DFT results

Calculations on the Zn₂SSe (10-10) surface [P6₃mc, #186] (slab thickness = 16.8 Å) with PBEsol yield an average nearest-neighbour interatomic distance of 2.318 Å, a film thickness (nucleus to nucleus) of 16.43 Å and a shortest nearest-neighbor distance of 2.238 Å.